Relaxed structures from a DFT study of the Al vacancy at the As core of the 90° Shockley partial in AlAs (F-43m)

They can include metastable forms and reference structures, such as a clean host or a free molecule. Learned potentials proposed many of the starting structures, and made any amorphous part.

The defect in the dipole's cell (Al287As288, charge -3), relaxed in r2SCAN:
575
Lattice="19.6482 -19.728 0.0167 22.0094 19.728 -0.0284 0 0 16.0645" pbc="T T T"
As 20.432 -16.845 0.014
Al 22.734 -16.004 0.011
As 22.625 -13.561 0.019
As 15.69 -13.546 0.015
Al 18.032 -12.705 0.036
As 10.988 -10.263 0.019
As 17.998 -10.254 0.034
As 24.891 -10.245 0.014
Al 13.338 -9.432 0.009
As 20.334 -7.01 0.033
As 27.22 -7.006 0.009
Al 15.754 -6.172 0.028
Al 22.643 -6.192 0.03
Al 29.522 -6.226 0.025
Al 8.62 -6.124 0.018
As 29.602 -3.753 0.019
As 8.521 -3.668 0.018
As 22.79 -3.708 0.006
Al 3.815 -2.854 0.01
Al 18.225 -2.881 0.009
Al 25.104 -2.88 -0.001
Al 1.099 0.435 0.014
Al 7.931 0.406 0.039
As 35.477 2.838 0.01
As 21.198 2.877 -0.006
Al 23.525 3.713 -0.007
Al 37.809 3.729 -0.009
Al 16.688 3.754 -0.001
As 30.652 6.119 0.038
As 16.754 6.199 0.007
As 23.636 6.174 -0.001
Al 19.049 7.002 0.001
Al 25.966 6.991 0.005
Al 32.995 6.978 0.006
As 12.151 9.42 -0.007
As 19.066 9.455 0.007
As 26 9.455 0
Al 14.449 10.213 0.03
Al 21.365 10.285 -0.003
Al 28.33 10.283 0.012
As 21.323 12.745 -0.008
As 28.301 12.748 -0.005
Al 16.715 13.483 -0.002
Al 23.631 13.574 -0.011
As 23.511 16.03 -0.024
Al 18.882 16.837 -0.023
Al 20.378 -9.504 0.113
As 3.434 -0.413 0.072
Al 30.635 3.638 0.101
As 14.427 12.662 0.075
Al 31.914 -3.023 0.232
Al 13.984 0.609 0.25
As 32.475 -0.614 0.744
Al 11.655 0.604 1.359
As 34.778 -0.617 1.748
As 12.268 -3.581 1.858
As 28.852 -0.478 1.944
Al 24.371 0.423 1.937
As 10.969 2.931 1.921
As 16.983 -16.833 2.015
Al 19.298 -15.963 2.022
As 19.188 -13.527 2.035
As 26.053 -13.519 1.994
Al 14.492 -12.746 2.031
Al 21.491 -12.595 2.005
As 14.484 -10.273 2.009
As 28.327 -10.276 2.003
Al 23.625 -9.502 2.005
Al 30.635 -9.531 2.012
Al 9.836 -9.399 2.035
As 30.638 -7.093 2.018
As 16.891 -7.001 2.028
As 23.766 -7.015 2.032
As 9.848 -6.906 2.023
Al 26.052 -6.21 2.013
Al 12.213 -6.07 1.957
As 5.031 -3.667 2.026
As 19.334 -3.708 2.014
As 26.192 -3.734 2.004
Al 35.146 -3.048 2.017
Al 21.665 -2.874 2.016
Al 28.489 -2.944 2.018
Al 14.724 -2.83 1.989
As 22.027 -0.411 1.985
Al 17.554 0.402 2.033
Al 39.322 0.451 1.969
As 4.22 2.876 2.004
As 17.771 2.87 2.006
As 24.697 2.878 1.991
Al 34.201 3.596 2.022
Al 20.071 3.703 2.008
Al 27.06 3.682 2.003
Al 6.481 3.768 1.964
Al 13.234 3.791 1.971
As 34.15 6.087 2.002
As 13.294 6.229 2.006
As 20.179 6.165 2.009
As 27.142 6.153 2.009
Al 8.696 7.012 1.958
Al 15.6 6.985 2.015
Al 22.487 7 2.008
As 15.611 9.431 2.033
As 22.522 9.464 2.007
As 29.515 9.451 2.021
Al 17.904 10.252 2.016
Al 24.84 10.293 2.007
As 17.866 12.707 2.016
As 24.81 12.757 2
Al 20.155 13.552 2.002
Al 27.135 13.598 2.005
As 20.037 16.01 1.987
Al 22.324 16.86 1.983
As 21.988 19.31 1.985
Al 16.875 -9.499 2.125
Al 32.924 -6.313 2.124
Al 19.268 -6.203 2.125
Al 7.362 -2.788 2.06
As 15.278 -0.425 2.062
Al 4.641 0.439 2.056
Al 29.489 6.966 2.05
As 21.34 -10.203 2.2
As 7.021 -0.342 2.179
As 31.764 2.783 2.155
As 32.89 -3.874 2.266
Al 31.077 0.413 2.478
As 11.799 -0.389 3.676
Al 11.216 -2.764 3.928
As 38.115 -0.418 3.918
Al 27.702 0.415 3.899
Al 35.736 0.423 3.888
Al 9.86 3.786 3.95
As 20.442 -16.839 4.022
Al 22.738 -15.973 4.027
As 15.689 -13.563 4.022
As 22.602 -13.539 4.021
Al 24.891 -12.718 4.015
Al 18.002 -12.606 4.021
As 10.993 -10.273 4.035
As 24.848 -10.277 4.016
As 18.173 -10.209 4.019
Al 27.138 -9.507 4.01
Al 13.338 -9.413 4.015
As 20.357 -7.205 4.018
As 27.174 -7.061 4.016
As 13.353 -6.916 3.993
Al 29.479 -6.35 4.024
Al 15.741 -6.152 4.026
Al 22.533 -6.196 4.015
Al 8.694 -6.007 4.035
As 29.49 -3.925 4.009
As 36.283 -3.772 4.048
As 15.817 -3.668 4.036
As 22.794 -3.713 4.01
As 8.718 -3.49 4.038
Al 3.794 -2.863 4.024
Al 18.21 -2.868 4.023
Al 25.09 -2.887 4.006
As 3.441 -0.417 4.017
As 25.408 -0.423 3.977
Al 1.123 0.447 3.997
Al 14.099 0.384 4.038
Al 20.924 0.416 4.027
As 28.215 2.841 4.033
As 14.327 2.862 3.965
As 21.213 2.877 4.012
As 35.45 2.859 4.008
As 7.561 3.014 3.997
Al 16.624 3.683 4.006
Al 23.539 3.709 4.004
Al 37.798 3.723 3.986
As 16.722 6.146 4.02
As 9.851 6.231 3.96
As 23.65 6.177 4.011
Al 12.146 7.012 4.008
Al 19.023 6.971 4.016
Al 25.979 7.003 4.014
Al 32.997 6.966 4.019
As 19.053 9.43 4.018
As 12.146 9.451 4.018
As 26.023 9.477 4.012
Al 14.456 10.204 4.047
Al 21.353 10.271 4.015
Al 28.357 10.323 4.021
As 21.315 12.731 4.009
As 28.363 12.81 4.008
Al 16.716 13.499 4.033
Al 23.622 13.564 4.005
As 23.497 16.02 3.992
Al 18.878 16.86 3.985
As 18.585 -0.411 4.079
As 30.648 6.113 4.082
As 14.445 12.641 4.091
Al 30.622 3.631 4.15
Al 31.696 -3.049 4.27
Al 8.044 0.618 4.271
As 31.189 -0.628 4.803
Al 10.369 0.601 5.382
As 21.331 -10.214 5.845
As 28.876 -0.625 5.78
Al 16.888 -9.489 5.919
Al 19.277 -6.203 5.915
As 34.807 -0.481 5.929
Al 39.303 0.439 5.936
As 10.979 2.936 5.936
As 16.964 -16.843 6.021
Al 19.286 -15.974 6.024
As 19.179 -13.536 6.011
As 26.051 -13.518 6.034
Al 14.526 -12.707 6.018
Al 21.485 -12.605 6.039
As 28.328 -10.275 6.014
As 14.501 -10.245 6.024
Al 23.616 -9.512 6.027
Al 30.631 -9.51 6.043
Al 9.837 -9.403 6.042
As 16.903 -7 6.013
As 23.751 -7.028 6.003
As 9.847 -6.909 6.039
Al 26.039 -6.239 6.021
Al 12.21 -6.07 6.017
As 26.154 -3.774 6.02
As 5.008 -3.699 6.023
As 19.343 -3.714 6.025
As 12.258 -3.577 6.022
Al 28.454 -3.049 6.004
Al 21.673 -2.88 6.009
Al 35.122 -2.944 6.038
Al 7.326 -2.805 6.029
As 22.043 -0.419 6.028
Al 24.354 0.434 6.002
As 4.211 2.882 6.02
As 17.747 2.866 6.02
As 24.681 2.888 6.02
Al 13.265 3.722 5.98
Al 20.061 3.691 6.016
Al 27.031 3.705 6.019
Al 34.277 3.705 6.049
Al 6.481 3.768 6.029
As 13.289 6.177 6.001
As 20.173 6.158 6.022
As 27.133 6.17 6.029
As 34.199 6.165 6.026
Al 8.698 7.007 5.98
Al 15.589 6.968 6.03
Al 22.484 6.99 6.018
As 22.518 9.453 6.02
As 29.511 9.466 6.036
Al 17.904 10.237 6.027
Al 24.836 10.28 6.019
As 17.875 12.689 6.028
As 24.801 12.742 6.012
Al 20.156 13.557 6.015
Al 27.124 13.576 6.01
As 20.037 16.019 5.996
Al 22.327 16.868 5.997
As 22.004 19.321 5.971
As 30.636 -7.068 6.052
Al 32.933 -6.304 6.111
Al 14.685 -2.807 6.058
As 6.747 -0.409 6.103
Al 4.474 0.429 6.061
Al 17.387 0.411 6.071
Al 29.477 6.988 6.066
As 15.607 9.417 6.052
As 32.907 -3.862 6.198
As 15 -0.353 6.185
As 31.942 2.835 6.175
Al 32.593 0.457 6.488
As 10.222 -0.408 7.682
Al 20.377 -9.505 7.934
Al 10.848 -2.789 7.934
Al 27.936 0.415 7.915
Al 35.963 0.408 7.886
As 20.432 -16.846 8.034
Al 22.734 -16.004 8.044
As 22.626 -13.562 8.028
As 15.69 -13.546 8.036
Al 18.032 -12.705 8.015
Al 24.905 -12.69 8.033
As 17.997 -10.254 8.012
As 24.891 -10.245 8.018
Al 27.188 -9.466 8.026
Al 13.338 -9.432 8.023
As 13.38 -6.956 8.007
As 20.334 -7.01 8.011
As 27.221 -7.005 8.029
Al 15.754 -6.172 8.003
Al 22.644 -6.193 8.008
Al 8.62 -6.124 8.049
As 29.602 -3.752 8.05
As 36.277 -3.797 8.025
As 8.521 -3.668 8.049
As 15.861 -3.703 8.026
As 22.791 -3.709 8.026
Al 3.815 -2.855 8.041
Al 18.225 -2.881 8.024
Al 25.104 -2.88 8.018
As 18.587 -0.426 8.029
As 25.56 -0.424 7.952
As 38.265 -0.43 7.974
Al 1.099 0.435 8.043
Al 20.904 0.418 8.013
As 35.477 2.838 8.04
As 7.626 2.879 8.008
As 21.198 2.876 8.029
As 28.243 2.859 8.006
As 14.405 3.012 8.015
Al 23.525 3.712 8.026
Al 37.809 3.729 8.011
Al 9.88 3.767 7.95
Al 16.688 3.754 8.031
As 9.85 6.21 7.981
As 16.754 6.199 8.039
As 23.636 6.174 8.032
Al 12.153 6.979 8.01
Al 19.048 7.002 8.033
Al 25.966 6.99 8.038
Al 32.995 6.978 8.034
As 12.152 9.42 8.02
As 19.066 9.455 8.038
As 26 9.455 8.033
Al 21.365 10.285 8.029
Al 28.33 10.283 8.045
As 21.323 12.745 8.024
As 28.301 12.748 8.027
Al 16.715 13.483 8.03
Al 23.631 13.574 8.02
As 23.511 16.03 8.007
Al 18.883 16.837 8.009
As 10.988 -10.263 8.058
Al 29.522 -6.226 8.054
As 3.435 -0.413 8.101
Al 7.931 0.407 8.07
Al 30.635 3.637 8.133
As 30.652 6.119 8.072
Al 14.45 10.213 8.06
As 14.427 12.662 8.106
Al 31.914 -3.023 8.263
Al 13.983 0.608 8.28
As 32.477 -0.613 8.777
Al 11.655 0.604 9.391
As 34.779 -0.615 9.781
As 12.265 -3.579 9.89
As 16.98 -16.835 10.043
Al 19.3 -15.994 10.045
As 19.179 -13.547 10.04
As 26.064 -13.526 10.02
Al 14.497 -12.751 10.044
Al 21.5 -12.723 10.037
As 14.486 -10.273 10.043
As 21.442 -10.271 10.036
As 28.338 -10.278 10.029
Al 16.847 -9.459 10.02
Al 23.75 -9.466 10.034
Al 30.645 -9.53 10.043
As 30.639 -7.092 10.048
As 16.866 -6.984 10.047
As 23.78 -6.999 10.034
Al 19.218 -6.188 10.018
Al 26.082 -6.202 10.035
Al 12.211 -6.067 9.981
As 19.335 -3.708 10.048
As 26.193 -3.729 10.031
Al 35.147 -3.047 10.049
Al 21.673 -2.878 10.029
Al 28.494 -2.942 10.049
Al 14.719 -2.829 10.013
As 28.852 -0.477 9.975
As 22.026 -0.415 10.018
Al 24.372 0.42 9.966
Al 39.321 0.447 10
As 4.227 2.866 10.03
As 10.97 2.931 9.951
As 17.769 2.871 10.04
As 24.696 2.876 10.024
Al 20.07 3.703 10.041
Al 27.059 3.68 10.035
Al 6.488 3.759 9.994
Al 13.235 3.791 10.003
As 34.155 6.09 10.034
As 13.295 6.229 10.037
As 20.178 6.165 10.042
As 27.142 6.152 10.042
Al 8.707 7.009 9.99
Al 15.6 6.986 10.046
Al 22.486 7 10.041
As 22.521 9.464 10.039
Al 17.904 10.253 10.047
Al 24.838 10.293 10.039
As 17.866 12.708 10.048
As 24.81 12.757 10.032
Al 20.155 13.552 10.034
Al 27.135 13.598 10.036
As 20.037 16.01 10.019
Al 22.325 16.859 10.014
As 21.988 19.309 10.015
Al 9.835 -9.398 10.068
As 9.847 -6.905 10.055
As 5.031 -3.668 10.057
Al 7.362 -2.79 10.091
As 15.276 -0.425 10.095
Al 4.644 0.429 10.087
Al 17.552 0.404 10.065
Al 34.204 3.597 10.051
Al 29.489 6.966 10.083
As 15.611 9.431 10.064
As 29.514 9.451 10.055
Al 32.926 -6.312 10.156
As 7.024 -0.344 10.211
As 31.766 2.784 10.188
As 32.89 -3.873 10.299
Al 31.078 0.414 10.51
As 11.799 -0.388 11.708
As 38.115 -0.418 11.95
Al 27.7 0.412 11.931
Al 35.738 0.426 11.92
Al 24.926 -12.742 12.047
As 24.883 -10.292 12.049
Al 27.179 -9.504 12.042
Al 13.338 -9.404 12.047
As 27.18 -7.059 12.049
As 20.34 -6.998 12.05
As 13.347 -6.912 12.026
Al 22.657 -6.184 12.048
As 29.49 -3.924 12.041
As 22.785 -3.712 12.043
Al 25.098 -2.892 12.038
Al 11.214 -2.763 11.96
As 3.441 -0.422 12.049
As 25.403 -0.428 12.009
Al 1.123 0.436 12.029
As 14.326 2.862 11.997
As 21.211 2.874 12.044
As 35.455 2.866 12.04
As 7.565 3.011 12.029
Al 16.622 3.686 12.039
Al 23.538 3.707 12.036
Al 37.805 3.716 12.018
Al 9.864 3.781 11.982
As 9.858 6.227 11.992
As 23.649 6.175 12.043
Al 12.151 7.011 12.04
Al 19.022 6.972 12.048
Al 25.978 7.003 12.046
As 12.151 9.45 12.05
As 26.021 9.476 12.044
Al 21.353 10.271 12.047
As 21.314 12.731 12.041
As 28.362 12.81 12.04
Al 23.621 13.563 12.037
As 23.496 16.019 12.025
Al 18.879 16.858 12.017
As 20.444 -16.846 12.055
Al 22.749 -16.014 12.059
As 15.686 -13.557 12.054
As 22.63 -13.567 12.054
Al 18.026 -12.728 12.053
As 10.998 -10.271 12.067
As 17.983 -10.271 12.052
Al 20.32 -9.467 12.052
Al 29.489 -6.349 12.056
Al 15.722 -6.138 12.058
Al 8.694 -6.006 12.067
As 36.283 -3.771 12.08
As 15.81 -3.663 12.068
As 8.717 -3.491 12.071
Al 3.794 -2.868 12.057
Al 18.201 -2.87 12.055
As 18.584 -0.416 12.111
Al 14.098 0.385 12.07
Al 20.923 0.413 12.059
As 28.214 2.839 12.065
As 16.721 6.148 12.053
As 30.651 6.113 12.114
Al 33 6.967 12.051
As 19.052 9.43 12.051
Al 14.461 10.204 12.08
Al 28.354 10.324 12.053
As 14.446 12.642 12.124
Al 16.717 13.499 12.065
Al 30.622 3.631 12.183
Al 31.697 -3.047 12.302
Al 8.046 0.614 12.305
As 31.188 -0.626 12.836
Al 10.367 0.598 13.414
As 28.875 -0.624 13.813
Al 28.458 -3.048 14.039
As 34.807 -0.478 13.96
Al 24.355 0.432 14.038
Al 39.302 0.435 13.969
As 10.979 2.933 13.97
Al 13.266 3.722 14.014
Al 20.06 3.692 14.047
As 13.289 6.177 14.035
Al 8.709 7.004 14.013
As 24.8 12.741 14.044
Al 20.156 13.557 14.047
Al 27.123 13.575 14.043
As 20.037 16.019 14.029
Al 22.327 16.866 14.031
As 22.004 19.32 14.006
As 16.961 -16.844 14.058
Al 19.289 -16.004 14.066
As 19.17 -13.554 14.071
As 26.062 -13.525 14.072
Al 14.53 -12.713 14.07
Al 21.494 -12.731 14.073
As 21.434 -10.279 14.072
As 28.339 -10.278 14.052
As 14.503 -10.246 14.054
Al 16.861 -9.451 14.087
Al 23.741 -9.477 14.064
Al 30.641 -9.51 14.076
Al 9.835 -9.401 14.074
As 30.637 -7.068 14.087
As 16.878 -6.983 14.058
As 23.765 -7.012 14.065
As 9.847 -6.909 14.071
Al 32.935 -6.303 14.144
Al 19.227 -6.187 14.085
Al 26.068 -6.231 14.062
Al 12.208 -6.067 14.058
As 26.154 -3.769 14.057
As 5.008 -3.699 14.057
As 19.344 -3.714 14.055
As 12.256 -3.575 14.055
Al 21.679 -2.883 14.06
Al 35.122 -2.942 14.07
Al 7.326 -2.807 14.062
Al 14.68 -2.806 14.099
As 6.748 -0.411 14.137
As 22.042 -0.423 14.06
Al 4.476 0.419 14.095
Al 17.385 0.413 14.104
As 4.217 2.872 14.058
As 17.746 2.867 14.05
As 24.681 2.886 14.052
Al 27.031 3.704 14.051
Al 34.28 3.706 14.085
Al 6.488 3.758 14.063
As 20.172 6.158 14.054
As 27.133 6.169 14.06
As 34.202 6.168 14.058
Al 15.589 6.969 14.063
Al 22.483 6.99 14.05
Al 29.477 6.988 14.097
As 15.608 9.418 14.086
As 22.517 9.453 14.053
As 29.509 9.467 14.066
Al 17.904 10.237 14.06
Al 24.835 10.28 14.052
As 17.875 12.689 14.06
As 32.908 -3.861 14.23
As 14.999 -0.353 14.217
As 31.944 2.837 14.207
Al 32.593 0.458 14.522
As 10.223 -0.409 15.715
Al 35.963 0.408 15.92
As 13.38 -6.956 16.042
Al 10.848 -2.789 15.972
As 25.561 -0.424 15.986
As 38.265 -0.429 16.008
Al 20.904 0.418 16.047
Al 27.937 0.416 15.951
As 7.626 2.879 16.046
As 28.243 2.859 16.038
As 14.405 3.012 16.048
Al 9.88 3.766 15.984
As 9.85 6.21 16.018
Al 12.153 6.978 16.044
Al 24.905 -12.69 16.063
Al 27.189 -9.466 16.059
As 36.277 -3.797 16.057
As 15.861 -3.703 16.06
As 18.587 -0.426 16.055
